{"compound": "Ir3Se8", "space_group": "R-3", "method": "r²SCAN", "G-modulus [GPa]": 62.9, "Young modulus [GPa]": 155, "Poisson's ratio (μ)": 0.23, "mass density [g/cc]": 9.21, "bulk modulus of elasticity [GPa]": 96.4, "universal anisotropy factor A_U": 0.50}